Calculated properties

According to optB88-vdW//rev-vdW-DF2, the reaction SiN(C(CH3)(NCH(CH3)2))(CH(CH3)2)* → iPr-amd* + Si* on Ni/Si-terminated NiSi(111) (iPr-amd: N,N'-diisopropylacetamidinate) (remark: the same calculation in rev-vdW-DF2 missed its lab check; the barrier may be too low, as DFT didn't follow the whole path) has a transition-state energy relative to the adsorbed reactant of 0.84 eV.

At the rev-vdW-DF2 level, the reaction Mo(N(CH3)2)4* → Mo(CH3NCH2)(N(CH3)2)3* + H* on Mo(110) precovered with 14.3 Si per nm² (1.75 nm² cell) (remark: this method missed its lab check on clean surfaces' barriers; includes a transfer of charge that depends on the cell, and is probably overstated) shows a transition-state energy relative to the adsorbed reactant of 0.63 eV.

According to RPBE//rev-vdW-DF2, the reaction Cu(P(CH3)3)(acac)* → Cu(acac)* + P(CH3)3* on Al-terminated θ-CuAl2(001) (acac: acetylacetonate) (remark: a bond is so stretched that an adsorbate may be little more than its pieces; the barrier may be far too high, as the path may not begin at the reactant's lowest pose) has a transition-state energy relative to the adsorbed reactant of 0.79 eV.

According to optB88-vdW//rev-vdW-DF2, the dissociation step cyclo[CH(O)CHCHCHCHCH]_ads → C₆H₆_ads + O_ads on the Rh(211) slab (remark: the same calculation in rev-vdW-DF2 missed its lab check) has a transition-state energy relative to the adsorbed reactant of 0.61 eV.

At the optB88-vdW//rev-vdW-DF2 level, CHC(C)C(ads) → CCC(ads) + CH(ads) on Ru(101̄5) (remark: the same calculation in rev-vdW-DF2 missed its lab check) shows a transition-state energy relative to the adsorbed reactant of 0.61 eV.

According to rev-vdW-DF2, Cu(P(CH₃)₃)(acac)* → Cu(acac)* + P(CH₃)₃* on the Cu(111) surface (acac: acetylacetonate) (remark: this method missed its lab check) has a transition-state energy relative to the adsorbed reactant of 0.37 eV and an ETS − E(gas-phase reactant) of -1.43 eV.

At the RPBE//rev-vdW-DF2 level, the elementary step Ir(CH₂CHCH₂)₃* + * → Ir(CH₂CHCH₂)₂(CH₂CHCH)* + H* on Ir(211) shows a transition-state energy relative to the adsorbed reactant of 0.16 eV and an ETS − E(gas-phase reactant) of -2.70 eV.

According to RPBE//rev-vdW-DF2, the reaction HCHO* → CH2* + O* on Mo/Si-terminated tetragonal MoSi2(110) has a transition-state energy relative to the adsorbed reactant of 0.76 eV and an ETS − E(gas-phase reactant) of -0.32 eV.

According to r2SCAN+rVV10//rev-vdW-DF2, the fragmentation of adsorbed SiHCH₃ into CH₃ and SiH adspecies on Si-terminated t-WSi₂(112) (remark: the same calculation in rev-vdW-DF2 missed its lab check; the surface itself rearranges) has a transition-state energy relative to the adsorbed reactant of 1.02 eV.

According to r2SCAN+rVV10//rev-vdW-DF2, the splitting of an adsorbed NHNH molecule into 2 NH adspecies on N/Ti-terminated TiN(100) (remark: the same calculation in rev-vdW-DF2 missed its lab check) has a transition-state energy relative to the adsorbed reactant of 1.57 eV and an ETS − E(gas-phase reactant) of -0.74 eV.

At the r2SCAN+rVV10//rev-vdW-DF2 level, the CCCHCC* fragmentation step giving CHCC* + C2* on a NiAl(110) slab with an Al/Ni mixed termination (remark: the same calculation in rev-vdW-DF2 missed its lab check) shows a transition-state energy relative to the adsorbed reactant of 1.71 eV.

According to rev-vdW-DF2, the surface reaction SiH₂F* → SiHF* + H* on the Si-terminated MnP-type RhSi(011) surface (axes b < a < c) (remark: this method missed its lab check; the saddle is mainly another motion than the bond's breaking) has a transition-state energy relative to the adsorbed reactant of 0.17 eV.

At the r2SCAN+rVV10//rev-vdW-DF2 level, the reaction Al(CH3CH(CH2)CH3)F* → AlF* + CH3CH(CH2)CH3* on Al-terminated Al3Ta(110) (remark: the same calculation in rev-vdW-DF2 missed its lab check; the saddle has no imaginary mode on a rigid slab; the top lies below the separated reactants or products) shows a transition-state energy relative to the adsorbed reactant of 0.97 eV.

According to RPBE//rev-vdW-DF2, the decomposition of chemisorbed or physisorbed AlHI₂ to surface-bound AlHI and I on Al/Co-terminated CoAl(110) (remark: an adsorbate has partly split; the barrier may be too low, as DFT didn't follow the whole path) has a transition-state energy relative to the adsorbed reactant of 0.18 eV.

According to optB88-vdW//rev-vdW-DF2, CHCHC* → CHC* + CH* over Ni-terminated δ-Ni₂Si (100) (b < a < c) (remark: the same calculation in rev-vdW-DF2 missed its lab check) has a transition-state energy relative to the adsorbed reactant of 1.92 eV.

At the rev-vdW-DF2 level, the reaction SiCH3* → CH3* + Si* on Si-terminated C49-TiSi2(021) (axes a < c < b) (remark: this method missed its lab check) shows a transition-state energy relative to the adsorbed reactant of 1.55 eV.

According to rev-vdW-DF2, dissociation of adsorbed CH₃I into adsorbed CH₃ and an adsorbed I atom on Al-terminated γ-TiAl(110) (remark: this method missed its lab check) has a transition-state energy relative to the adsorbed reactant of 0.61 eV and an ETS − E(gas-phase reactant) of 0.18 eV.

According to optB88-vdW//rev-vdW-DF2, the reaction SiCl2OC(CH3)(CHC(CH3)(O))* → acac* + SiCl2* on Si-terminated CoSi2(111) (acac: acetylacetonate) (remark: the same calculation in rev-vdW-DF2 missed its lab check) has a transition-state energy relative to the adsorbed reactant of 0.49 eV.

At the r2SCAN+rVV10//rev-vdW-DF2 level, the decomposition of chemisorbed or physisorbed AlH₃F to surface-bound AlH₃ and F on Al/Ir-terminated IrAl(110) (remark: the same calculation in rev-vdW-DF2 missed its lab check) shows a transition-state energy relative to the adsorbed reactant of 1.32 eV.

According to optB88-vdW//rev-vdW-DF2, the reaction PtCl* → Pt* + Cl* on Si-terminated PtSi(011) (axes b < a < c) (remark: the same calculation in rev-vdW-DF2 missed its lab check; an earlier saddle may be higher) has a transition-state energy relative to the adsorbed reactant of 0.32 eV.